{"formula": "Cu11Ba2Li4", "sg": "P-3m1, no. 164", "xc": "r2SCAN+rVV10", "ρ [g cm⁻³]": 5.04, "E_compound − E_competing phases [meV atom⁻¹]": 26, "atomisation energy per atom [eV atom⁻¹]": 3.30, "D(EF) [per eV per atom]": 0.40}
{"formula": "Zn2AuRh", "sg": "Fm-3m, no. 225", "xc": "r2SCAN", "ρ [g cm⁻³]": 12.53, "E_compound − E_competing phases [meV atom⁻¹]": 61, "atomisation energy per atom [eV atom⁻¹]": 3.30, "D(EF) [per eV per atom]": 0.53}
{"formula": "Pd4Ni5", "sg": "I4/mmm, no. 139", "xc": "r2SCAN", "ρ [g cm⁻³]": 10.49, "E_compound − E_competing phases [meV atom⁻¹]": 31, "atomisation energy per atom [eV atom⁻¹]": 4.39, "D(EF) [per eV per atom]": 1.12}
{"formula": "Ru2Nb", "sg": "Immm, no. 71", "xc": "r2SCAN", "ρ [g cm⁻³]": 10.85, "E_compound − E_competing phases [meV atom⁻¹]": 260, "atomisation energy per atom [eV atom⁻¹]": 6.33, "D(EF) [per eV per atom]": 1.28}
{"formula": "Al2MgSiC3", "sg": "Pbca, no. 61", "xc": "r2SCAN", "ρ [g cm⁻³]": 3.08, "atomisation energy per atom [eV atom⁻¹]": 5.40}
{"formula": "Hf2TlS4", "sg": "P21/m, no. 11", "xc": "r2SCAN", "ρ [g cm⁻³]": 6.41, "E_compound − E_competing phases [meV atom⁻¹]": 0, "atomisation energy per atom [eV atom⁻¹]": 5.36, "D(EF) [per eV per atom]": 0.34}
{"formula": "ordered Na0.5Li0.5MgZnAlTe4", "sg": "P-4, no. 81", "xc": "r2SCAN", "ρ [g cm⁻³]": 4.22, "E_compound − E_competing phases [meV atom⁻¹]": 31, "atomisation energy per atom [eV atom⁻¹]": 2.95}
{"formula": "Cu2BiSbSe2S2", "sg": "Pmn21, no. 31", "xc": "r2SCAN+D4", "ρ [g cm⁻³]": 6.28, "E_compound − E_competing phases [meV atom⁻¹]": 39}
{"formula": "Lu2Se3", "sg": "P-1, no. 2", "xc": "r2SCAN", "ρ [g cm⁻³]": 7.20, "E_compound − E_competing phases [meV atom⁻¹]": 36, "atomisation energy per atom [eV atom⁻¹]": 5.31}
{"formula": "AcB6", "sg": "Pm-3m, no. 221", "xc": "r2SCAN", "ρ [g cm⁻³]": 6.53, "E_compound − E_competing phases [meV atom⁻¹]": -264, "atomisation energy per atom [eV atom⁻¹]": 6.42, "D(EF) [per eV per atom]": 0.10}
{"formula": "Hf15Y12N28", "sg": "R-3m, no. 166", "xc": "r2SCAN", "ρ [g cm⁻³]": 9.77, "E_compound − E_competing phases [meV atom⁻¹]": 27, "atomisation energy per atom [eV atom⁻¹]": 7.02, "D(EF) [per eV per atom]": 0.19}
{"formula": "FeNi2", "sg": "I4/mmm", "xc": "r2SCAN", "ρ [g cm⁻³]": 8.76, "E_compound − E_competing phases [meV atom⁻¹]": 50, "atomisation energy per atom [eV atom⁻¹]": 4.73, "D(EF) [per eV per atom]": 0.61, "expt.": "FeNi2 (awaruite, Pm-3m): density 8.1 g/cm³ (natural mineral, specific gravity, minor Co, S and SiO2)"}